| Formula | Symmetry | Case | Functional | Formation energy per atom [eV atom⁻¹] | measured |
|---|---|---|---|---|---|
| In2ZrI6 | No. 14 | - | DFT-r2SCAN | -0.87 | - |
| GaAl4As5 | P21 | - | r2SCAN+rVV10 | -0.56 | - |
| BeP2N4 | No. 11 | - | DFT-PBE | -0.51 | - |
| Tl2BaHgI6 | No. 11 | - | r2SCAN+rVV10 | -0.99 | - |
| NaCaLaSb2 | P3m1 | - | DFT-r2SCAN | -1.13 | - |
| pseudobrookite CoTi2O5 | - | - | DFT-PBE | -2.46 | - |
| CuBS2 | No. 33 | - | DFT-r2SCAN | -0.44 | - |
| CsAgF5 | No. 123 | - | DFT-r2SCAN | -1.69 | - |
| YNi7Al4 | No. 123 | - | DFT-r2SCAN | -0.51 | - |
| YCr6Ge6 | No. 191 | - | DFT-PBE | -0.19 | - |
| K4Ti2Ta2O11 | R-3m | - | DFT-r2SCAN | -2.88 | - |
| CaCu2O2 | No. 122 | - | DFT-r2SCAN | -1.50 | - |
| MgVB4 | No. 71 | ISPIN = 1 | DFT-r2SCAN | -0.43 | - |
| YAuS2 | R-3m | - | r2SCAN+rVV10 | -1.25 | - |
| α-ZrPt | - | - | DFT-r2SCAN | -1.21 | formation enthalpy -190 kJ/mol |
| Lu3InSe6 | Pm | - | r2SCAN+rVV10 | -1.69 | - |